Computed values

optB86b-vdW gives a sheet of CrNbSe4 a workfunction of 5.33 eV.
r2SCAN gives a 2D sheet of MoSnS₄ (molybdenum tin sulfide) a workfunction of 5.84 eV.
LDA predicts that a 2D sheet of AlGa₂Sb₃Te₉ (remark: doubtful) has a workfunction of 5.16 eV.
r2SCAN gives a 2D sheet of SSnTe (remark: doubtful) a workfunction of 5.12 eV.